Calculated properties

Crystal, Case, Functional, Remark, Result
non-crystalline In–Ga–Zn oxide with [In]:[Ga]:[Zn] = 1:3:2, "Ga atom (bonded to 4 O; 3.98 Å from the defect) at an O vacancy (charge 0; the missing O was bonded to 3 Ga; nearest metals Ga at 1.6 Å, Ga at 2.5 Å, Zn at 2.6 Å, Ga at 2.6 Å and Ga at 3.3 Å)", r²SCAN, such values missed their lab check; a learned potential made the glass, NQCC C_Q for Ga-71 19.4 MHz; EFG tensor asymmetry 0.87
amorphous In-Ga oxide (In:Ga = 1:1), "Ga atom (bonded to 5 O at 1.91 to 2.03 Å), defect-free, quenched sample 8", r²SCAN, such values missed their lab check; a learned potential made the glass, NQCC C_Q for Ga-71 24.0 MHz; EFG tensor asymmetry 0.47
non-crystalline In–Ga–Zn oxide with [In]:[Ga]:[Zn] = 2:3:1, "Ga atom (bonded to 5 O; 3.93 Å from the defect) at interstitial H (charge -1; as a hydroxyl; nearest metals Ga at 2.5 Å, In at 2.7 Å, Ga at 2.9 Å, In at 2.9 Å and Ga at 3.1 Å)", LAK on r²SCAN geometries, "such values missed their lab check; a learned potential made the glass; metals trap two of the electrons, and in HSE06 such forms are almost never as stable as charge +1", NQCC C_Q for Ga-71 20.9 MHz
amorphous gallium-zinc oxide (1:2 Ga:Zn), "Ga atom (bonded to 4 O; 2.28 Å from the defect) at interstitial H (charge +1; as a hydroxyl; nearest metals Ga at 2.3 Å, Zn at 2.4 Å, Ga at 2.4 Å, Ga at 2.6 Å and Zn at 2.7 Å)", r²SCAN, such values missed their lab check; a learned potential made the glass, NQCC C_Q for Ga-71 7.4 MHz; EFG tensor asymmetry 0.31
amorphous indium-gallium oxide (2:1 In:Ga), "Ga atom (bonded to 5 O; 3.84 Å from the defect) at an O vacancy (charge +2; the missing O was bonded to 3 In and 1 Ga; nearest metals Ga at 1.8 Å, In at 2.1 Å, In at 2.1 Å, In at 2.6 Å and Ga at 3.8 Å)", LAK on r²SCAN geometries, such values missed their lab check; a learned potential made the glass; includes a lasting rearrangement of the glass, NQCC C_Q for Ga-71 13.9 MHz
Ga2O3 in the amorphous state, "Ga atom (bonded to 4 O at 1.82 to 1.90 Å), defect-free, melt-quenched sample 5", r²SCAN, such values missed their lab check; a learned potential made the glass, NQCC C_Q for Ga-71 10.9 MHz; EFG tensor asymmetry 0.74
amorphous gallium-zinc oxide (5:1 Ga:Zn), "Ga atom (bonded to 4 O; 3.37 Å from the defect) at an O vacancy holding two H (charge 0; as two H on metals; the missing O was bonded to 3 Ga; nearest metals Ga at 1.8 Å, Ga at 2.1 Å, Ga at 2.2 Å, Ga at 3.1 Å and Zn at 3.4 Å)", HSE06 on r²SCAN geometries, such values missed their lab check; a learned potential made the glass, NQCC C_Q for Ga-71 7.7 MHz
amorphous gallium-zinc oxide (2:1 Ga:Zn), "Ga atom (bonded to 4 O; 2.56 Å from the defect) at interstitial H (charge +1; as a hydroxyl; nearest metals Ga at 2.4 Å, Ga at 2.6 Å, Zn at 2.6 Å, Ga at 2.6 Å and Zn at 3.2 Å)", HSE06 on r²SCAN geometries, such values missed their lab check; a learned potential made the glass, NQCC C_Q for Ga-71 -15.4 MHz
non-crystalline In–Ga–Zn oxide with [In]:[Ga]:[Zn] = 4:1:1, "Ga atom (bonded to 4 O; 3.95 Å from the defect) at an O vacancy (charge 0; the missing O was bonded to 2 In, 1 Ga and 1 Zn; nearest metals Zn at 1.7 Å, Ga at 2.0 Å, In at 2.4 Å, In at 2.6 Å and Ga at 3.2 Å)", LAK on r²SCAN geometries, such values missed their lab check; a learned potential made the glass, NQCC C_Q for Ga-71 8.9 MHz
non-crystalline In–Ga–Zn oxide with [In]:[Ga]:[Zn] = 3:2:1, "Ga atom (bonded to 5 O; 2.40 Å from the defect) at interstitial H (charge +1; as a hydroxyl; nearest metals Ga at 2.4 Å, Zn at 2.4 Å, Zn at 2.6 Å, In at 2.6 Å and In at 2.7 Å)", HSE06 on r²SCAN geometries, such values missed their lab check; a learned potential made the glass, NQCC C_Q for Ga-71 22.5 MHz
amorphous gallium-zinc oxide (1:1 Ga:Zn), "Ga atom (bonded to 4 O at 1.83 to 1.88 Å) (the higher in coupling of 2 such), defect-free, melt-quenched sample 8", r²SCAN, such values missed their lab check; a learned potential made the glass, NQCC C_Q for Ga-71 13.3 MHz; EFG tensor asymmetry 0.87
amorphous indium-gallium oxide (1:2 In:Ga), "Ga atom (bonded to 4 O at 1.83 to 1.87 Å), defect-free, melt-quenched sample 8", HSE06 on r²SCAN geometries, such values missed their lab check; a learned potential made the glass, NQCC C_Q for Ga-71 -12.7 MHz